Ti2PbCN2 (P3m1) by GGA-PBEsol → density 7.801 g/cc, nearest-neighbor distance averaged over all atoms 2.139 Å, unit-cell parameter a 3.124 Å, unit-cell edge length c 8.639 Å, average nearest-neighbor distance at the 3-coordinate Pb site 2.441 Å